RPBE//r2SCAN+rVV10 gives the etch step (*Si)(*SiH)2SiH + HCl(g) → (*SiH)2SiHCl + *SiH (HCl breaking the Si-Si back bond) on Si(110), with one H on each top Si atom (1.25 nm² cell) (remark: not checked against measurements) a reactant adsorption energy (negative if bound) of 0.03 eV and a relative energy of the product (separated reactants = 0) of 0.01 eV. ωB97M-V//r2SCAN+rVV10 predicts that the reaction O-H* + SiH3(NSi2H6) → O-SiH3* + disilazane (first ligand exchange) on α-cristobalite SiO2(101) with 4.9 single silanols per nm² (1.63 nm² cell) (remark: not checked against measurements) has an adsorption energy before reaction (negative if bound) of -0.53 eV, a ΔE_rxn from the separated reactants to the separated products of -0.50 eV, a reaction energy from separated reactants to adsorbed products, before desorption of -0.98 eV and a desorption energy of the volatile product of 0.48 eV.